Simulation summary

Formula	Space group	Case	Functional	Result	measured
LuTaRu4Sn2	P4/mmm	-	DFT-r2SCAN	average volume per atom 16.5 Å^3/atom	-
beryllium selenate (BeSeO4)	I-4	-	the RPA on formation and cohesion (on r2SCAN's orbitals)	RPA energy of formation ΔEf -1.50 eV atom⁻¹; atomisation energy per atom within the random phase approximation (RPA) 4.07 eV atom⁻¹	BeSeO4 (phase not stated): formation enthalpy -890.36 kJ/mol (298.15 K)
Pb4S3F2	R-3m	-	r2SCAN+rVV10	theoretical band gap 0.00 eV	-
Fe2Al2Ge	I4/mmm	(110) surface	DFT-r2SCAN	surface energy γ 1.13 J m⁻²	-